Calculated properties

c-In2O3, Al-Zn pair (Al_{In}–Zn_{In}), charge 0, spin 1/2, on the In site with 6 O at a mean 2.18 Å and the In site with 6 O at a mean 2.19 Å, about C1 symmetry, nucleus: In with 6 O at 2.11 to 2.28 Å, 4.69 Å from the atom with the most spin; DD-PBE0 on HSE06 geometries (remark: a lower, rearranged state exists); quadrupole coupling eQVzz/h of ¹¹⁵In -161 MHz; net spin on the atom (in its Voronoi cell) 0.001 electrons